Computed values

zincblende GaN with 4.17% Fe cation substitution, stress-free, Ga46Fe2N48 SQS supercell, one configuration by r²SCAN (remark: not checked against measurements) -> cell length a 4.501 Å
interstitial H in amorphous In-Ga-Sn-Zn oxide (In:Ga:Sn:Zn = 2:1:1:2), charge -1, as a hydroxyl whose O is bonded to Zn at 2.06 Å, Sn at 2.10 Å, In at 2.58 Å, with the next O 2.33 Å from H by r²SCAN (remark: a learned potential made the glass; this method's wavenumbers just missed their lab check) -> harmonic O–H stretch wavenumber 3543 cm⁻¹, r(O–H) 0.978 Å, q_Bader(H) 0.59 e